Simulation summary

1. Pt3ZnPbSb (Amm2): DFT (r2SCAN) DOS near EF (about ±0.4 eV) 0.331 states/eV per atom, Hill-averaged shear modulus GH 40.50 GPa, VRH-averaged elastic modulus E 109.5 GPa, ΔH_mix relative to Pt3ZnSb2 (Cmcm) and Pt3ZnPb2 (Cmcm) 1.735 meV atom⁻¹, Poisson's ratio (Voigt–Reuss–Hill average) 0.352, longitudinal sound velocity vl (polycrystalline) 3.590 km/s
2. MnCo2Ge (Fm-3m): vdW-DF DOS near EF (about ±0.4 eV) 0.393 states/eV per atom, DOS spin polarization near EF 68.60 %, largest on-site spin moment 2.951 μ_B [experiment: ordered moment = 3.6 μB (L21, for Mn)]
3. tetragonal Pd5ZrAs (P4/mmm): hybrid DFT (HSE06) DOS near EF (about ±0.4 eV) 0.284 states/eV per atom
4. tetragonal Ga4Au3PdY2 (P-4m2), V_Au^{0} defect (4-fold site), supercell of 30 atoms: DFT (PBEsol) DOS near EF (about ±0.4 eV) 0.463 states/eV per atom